formula & space group & case & method & remark & result \\
\hline
Y₆C₂N & C2/m & (0 1 0) face, 7.1 Å film & HSE06 hybrid DFT & - & density of states within about 0.2 eV of the Fermi level 0.680 states/eV per atom \\
Ti₃Co₂ & P4/mmm & (1 1 0) face, 6.2 Å film & r2SCAN meta-GGA & doubtful: two programs disagree under PBEsol & density of states within about 0.2 eV of the Fermi level 0.681 states/eV per atom; largest spin moment on one atom 1.351 μB \\
zirconium fluoride & P2₁/c & (0 0 1) face, 7.7 Å film & sX-LDA & - & computed smallest direct gap 7.292 eV \\
GaAl₅PAs₅ & R3 & neutral vacant arsenic site (site 1 of 3), 24-atom cell & DD-RSH-CAM & doubtful & computed widest gap near the Fermi level 0.682 eV; net spin moment of the cell 1 μB \\
In₄Sn & P4/nbm & (1 0 1) face, 9.2 Å film & HSE06 hybrid DFT & doubtful: it includes the strain energy of another functional's geometry & surface energy 0.4 J/m² \\
Sr2Ir3AgGa4 & C222 & - & DFT (PBEsol) & - & lattice constant a 6.073 Å; lattice constant b 6.083 Å; lattice constant c 10.37 Å \\
Pd₄BiAs₃ & Imm2 & (0 1 0) face, 6.0 Å film & TM & - & work function 5.0 eV \\
BeCd₃Se₄ & P4̄3m & gallium dopant on a cadmium site, 1 in 12 & PET-OMat-S (machine-learned potential) & - & substitution energy 0.6 eV \\
La₂FeAlO₆ & I4/m & (1 0 0) face, 8.1 Å film & SOGGA & not the ground state & net magnetic moment 0.5 μB per atom \\
ordered Nb₂WSi₀.₅Ge₁.₅ & Amm2 & - & MACE-MPA-0 (machine-learned potential) & - & volume 16 Å³ per atom \\
In2SiO5 & P-1 & Pb substituting for In (site 4 of 4), 1 in 8 & HLE16 & - & net spin moment of the cell 1 μB; largest spin moment on one atom 0.278 μB \\
YAu₄Sn & P4/mmm & (1 0 1) face, 13.5 Å film & HSEsol & - & computed band gap 0.0 eV \\
PdAu₅Cu₈ & Cmmm & - & SevenNet-0 (machine-learned potential) & - & elastic Debye temperature 198.5 K \\
Ir₃Al₄ & R3̄m & neutral vacant aluminum site (11-fold site), 28-atom cell, Al-rich & HSE06 hybrid DFT & doubtful: it includes the strain energy of another functional's geometry & formation energy 4.1 eV \\
Ti₃Ir₂NiInAl₂ & Amm2 & neutral aluminum-on-iridium antisite defect, 27-atom cell & r2SCAN meta-GGA & - & density of states within about 0.4 eV of the Fermi level 0.428 states/eV per atom \\
infinite-layer barium cuprate & - & - & PBEsol+DMFT & - & computed band gap 0.0 eV \\